Calculated properties

With ωB97X-D3(BJ), we obtain for the reactant complex for gas-phase oxidative addition of Cl₂ to RhCl(CO)₂ to give RhCl₃(CO)₂ (multiplicity: singlet) a ΔS with respect to the free reactants at 298 K and 1 bar of -145.3 J/(mol K) and a q_Hirshfeld (first reactant fragment) of -0.16 e.